crystal; space group; system; functional; net spin moment [μB/atom]
SrEu3O4; Pm-3m; on the lattice of BaEu3O4; DFT-HSE06; 2.62
DyPtBi; F-43m; -; LDA (VWN); 1.61
Fe7 Mn1 Pt8; #65; -; DFT-PBEsol; 1.63
Mg1 Ni1 O2; #164; -; PBEsol+U; 0.50